Computed values

We ran r2SCAN meta-GGA on SrAl₂HfO₆ (I4̄2m) and found that its conduction-band effective mass is 1.13 m₀.

We ran r2SCAN+rVV10 on ordered GaTe₀.₂₅Se₀.₂₅S₀.₅ (P3m1) and found that its conduction-band effective mass is 0.16 m₀.

When In₄GaAlP₆ (Cm) (-1.5% uniaxial strain parallel to [100]) is calculated with DFT (PBEsol), the conduction-band effective mass is 0.10 m₀.

When Cd₂Zn₄S₃Te₃ (Cm) (+1% isotropic strain within the (001) plane) is calculated with DFT (PBE), the conduction-band effective mass is 0.09 m₀.

We ran DFT (PBE) on ordered AlTa₀.₅Nb₀.₅O₄ (Cm) (-3% isotropic strain within the (001) plane) (remark: doubtful) and found that its conduction-band effective mass is 3.40 m₀.

We ran revPBE+D3(BJ) on CdZn2S3 (P3m1) (-3.6% uniaxial strain along [1-100], other dimensions held) and found that its conduction-band effective mass is 0.17 m₀.

When ordered Sn₀.₇₅Si₀.₂₅O₂ (Cmmm) (+1% isotropic strain within the (100) plane) is calculated with PBE+D3(BJ), the conduction-band effective mass is 0.16 m₀.

When a sheet of In2AlGaSe2Te2 is calculated with DFT (PBE), the conduction-band effective mass is 0.19 m₀.

We ran DFT (PBE) on ScVCl₈ (P2) and found that its conduction-band effective mass is 2.70 m₀.

When ordered Ga₀.₈Al₀.₂P (R3m) ([112̄0]–[11̄00] shear strain: +2.25%) is calculated with DFT (PBEsol), the conduction-band effective mass is 0.38 m₀.

When cubic double perovskite Ba₂BiTaO₆ (under uniaxial strain of +3% in the [111] direction, other dimensions fixed) is calculated with DFT (PBEsol), the conduction-band effective mass is 0.61 m₀.

We ran DFT (PBEsol) on ordered Hf₁.₅Ti₁.₅N₂O₃ (Cm) (+2.4% isotropic strain within the (001) plane) and found that its conduction-band effective mass is 1.20 m₀.